DFT results

According to HSE06+D3, Kr [Im-3m, cubic] has a volume of 57.6 Å³/atom.
According to r2SCAN meta-GGA, Nb2MoWPt2Al10 [Fmm2] (at 10 GPa) has a longest distance from W to its first shell of neighbours of 2.875 Å and a change in volume of -5.388 %.
According to r2SCAN meta-GGA, Ga3AlP3As [Pmm2] has a transverse speed of sound in a polycrystal of 3.675 km/s and an elastic Debye temperature of 440.4 K.
According to PET-MAD-S 1.6 (machine-learned potential), Cd2Zr3O8 [C2/m, monoclinic] has a volume of 14.1 Å³/atom.